Simulation summary

Compound	Symmetry	System	Method	Remark	Result
wurtzite BeO	-	Li–F defect pair (Li(Be)–F(O)), lowest formation energy configuration for each q	DFT-HSE06	the pair may not be bound; not checked against measurements	transition level above valence band (0/-2) 8.57 eV; pressure coefficient of the transition level's height above the valence band (0/-2) 30 meV/GPa; pressure coefficient of the transition level's depth below the conduction band (0/-2) 20 meV/GPa
4H-CSi	-	Si vacancy complexed with vanadium substituting for Si, hexagonal and quasi-cubic Si sites, net spin 0 μB at charge +1 and 1 μB at charge 0, metastable configuration at charge +1	DD-r²SCAN	the same atoms are lower as another defect; the spin is unsure; may be a broken-symmetry spin state	transition level above valence band (+1/0) 0.31 eV; transition level below conduction band (+1/0) 3.19 eV
2H-AlN	-	S–Hf defect pair (S(N)–Hf(Al)), lowest formation energy configuration for each q	DD-r²SCAN	the pair may not be bound; not checked against measurements	transition level above valence band (+2/+1) 4.33 eV; pressure coefficient of the transition level's height above the valence band (+2/+1) 1 meV/GPa; pressure coefficient of the transition level's depth below the conduction band (+2/+1) 43 meV/GPa
zinc-blende InP	F4̄3m, no. 216	O–Be defect pair (O(P)–Be(In)), lowest formation energy configuration for each q	DFT-HSE06	-	transition level above valence band (+2/0) 0.28 eV; pressure coefficient of the transition level's height above the valence band (+2/0) -149 meV/GPa; pressure coefficient of the transition level's depth below the conduction band (+2/0) 238 meV/GPa
zinc-blende SZn	-	vacancy–Ag defect pair (V(Zn)–Ag(Zn)), lowest formation energy configuration for each q	DFT-r2SCAN	the pair may not be bound; not checked against measurements	transition level above valence band (-2/-3) 1.54 eV; pressure coefficient of the transition level's height above the valence band (-2/-3) 10 meV/GPa; pressure coefficient of the transition level's depth below the conduction band (-2/-3) 48 meV/GPa
HfZrO4	Pc	S on O's site, on the O site with 2 Hf + 2 Zr neighbours at a mean 2.19 Å, net spin 0 μB at charge +4 and 1 μB at charge +3, in a metastable form at charge +3	DFT-r2SCAN	it has rearranged away from the named sites; one charge is never the lowest (negative U); this method missed its lab check	transition level above valence band (+4/+3) 1.94 eV; transition level below conduction band (+4/+3) 2.53 eV
Ge4SeS3	P-1	interstitial As, an ordered alloy	DFT-HSE06	a lower state may be missing; this method missed its lab check	transition level above valence band (+3/+1) 0.37 eV; transition level below conduction band (+3/+1) 1.26 eV; transition level above valence band (+1/-1) 0.38 eV; transition level below conduction band (+1/-1) 1.26 eV
1T-HfS2	P-3m1	Pt on Hf's site	DFT-HSE06	spin-orbit coupling matters here, and is left out; less sure for a partly filled d or f shell; a charge may not be stable	transition level above valence band (0/-1) 1.75 eV; transition level below conduction band (0/-1) 0.11 eV
sinoite (N₂OSi₂)	-	P–Al defect pair (P(Si)–Al(Si)), lowest formation energy configuration for each q	DFT-HSE06	not checked against measurements	transition level above valence band (+1/0) 0.20 eV; pressure coefficient of the transition level's height above the valence band (+1/0) 13 meV/GPa; pressure coefficient of the transition level's depth below the conduction band (+1/0) 45 meV/GPa
zinc-blende AsGa	-	H–vacancy defect pair (Hᵢ–V(Ga)), total magnetic moment 1 μB for q = -1 and 0 μB for q = -2	DFT-r2SCAN	this method missed its lab check	transition level above valence band (-1/-2) 0.34 eV; transition level below conduction band (-1/-2) 0.62 eV
cubic Sc2O3	Ia-3	Br on O's site	DFT-HSE06	the host's gap may be too narrow; this method missed its lab check	transition level above valence band (+1/0) 5.01 eV; transition level below conduction band (+1/0) 0.71 eV; transition level above valence band (0/-1) 5.32 eV; transition level below conduction band (0/-1) 0.40 eV
2H-MoTe₂	P6₃/mmc, no. 194	Ge substituting for Mo	DFT-HSE06	not converged with the cell's size	transition level above valence band (+1/0) 0.25 eV; transition level below conduction band (+1/0) 0.95 eV; transition level above valence band (0/-1) 0.63 eV; transition level below conduction band (0/-1) 0.57 eV
AlAs₈Ga₇	F4̄3m, no. 216	Hf substituting for Ga, ordered alloy, 24g site, 4 As neighbours at a mean 2.46 Å	G₀W₀@r²SCAN + r²SCAN relaxation energies	spin-orbit coupling matters here, and is left out; less sure for a partly filled d or f shell; not converged with the cell's size; not checked against measurements	transition level above valence band (+1/0) 1.46 eV
monoclinic HfO2	P21/c	Mg on Hf's site next to interstitial H, net spin 1 μB at charge 0 and 0 μB at charge -1	DD-r²SCAN	one charge is never the lowest (negative U)	transition level above valence band (0/-1) 1.18 eV; transition level below conduction band (0/-1) 5.40 eV
HfSiO4	I41/amd	Ti on Hf's site next to a vacancy of Hf, in its lowest form at each charge	DD-r²SCAN	not checked against measurements	transition level above valence band (0/-2) 2.43 eV; pressure coefficient of the transition level's height above the valence band (0/-2) 13 meV/GPa; pressure coefficient of the transition level's depth below the conduction band (0/-2) 11 meV/GPa
InAl3As4	P-43m	Au on Al's site, an ordered alloy	DFT-HSE06	spin-orbit coupling matters here, and is left out; less sure for a partly filled d or f shell	transition level above valence band (-1/-2) 1.15 eV; transition level below conduction band (-1/-2) 1.00 eV
zircon (O₄SiZr)	-	F substituting for O, total magnetic moment 0 μB for q = +1 and 1 μB for q = 0	DFT-HSE06	one charge is never the lowest (negative U)	transition level above valence band (+1/0) 5.78 eV; transition level below conduction band (+1/0) 0.67 eV
K adatom on free-standing monolayer GaSe	-	-	r²SCAN+rVV10	a shallow level, mostly set by the cell's size; depends on the cell's size; such values missed their lab check	transition level above valence band (+1/0) 2.22 eV; transition level below conduction band (+1/0) 0.37 eV; transition level relative to the vacuum level (+1/0) -3.86 eV
interstitial Rh in amorphous GeSe₂	-	lowest-energy site per supercell, averaged over supercells	DD-PBE0 on r²SCAN geometries	not checked against measurements; a learned potential made the glass; the guest binds to a flaw of the glass in some cells; a charge between them is left out, as it didn't stay on the guest; inside a band	transition level above valence band (+3/+1) -0.42 eV
rutile O₂Ti	P4₂/mnm, no. 136	Ni substituting for Ti, total magnetic moment 0 μB for q = 0 and 1 μB for q = -1	DFT-HSE06	the same atoms are lower as another defect; the spin is unsure; depends on the cell's size; the host itself traps this carrier about as well	transition level above valence band (0/-1) 0.44 eV; transition level below conduction band (0/-1) 2.98 eV
corundum (Al₂O₃)	-	Mo substituting for Al, total magnetic moment 0 μB for q = +3 and 1 μB for q = +2	DD-r²SCAN	-	transition level above valence band (+3/+2) 2.13 eV; transition level below conduction band (+3/+2) 8.02 eV
Al₇N₈Sc	Cm, no. 8	Pt substituting for Al, ordered compound, not a random alloy, Wyckoff site 2a, 4 × N at d_avg = 1.91 Å	DD-RSH-CAM	spin-orbit coupling matters here, and is left out; less sure for a partly filled d or f shell; a charge may not be stable; the carriers may be the host's own	transition level above valence band (+3/+2) 0.27 eV; transition level below conduction band (+3/+2) 5.74 eV
cubic diamond (C)	-	Mg–Be defect pair (Mg(C)–Be(C)), lowest formation energy configuration for each q	DD-r²SCAN	-	transition level above valence band (0/-1) 2.45 eV; pressure coefficient of the transition level's height above the valence band (0/-1) 2 meV/GPa; pressure coefficient of the transition level's depth below the conduction band (0/-1) 4 meV/GPa
hexagonal La2O3	P-3m1	Hf on La's site next to Hf on La's site, in its lowest form at each charge	HSEsol	its two charges lie on unlike sites or axes; not checked against measurements	transition level above valence band (+2/0) 4.58 eV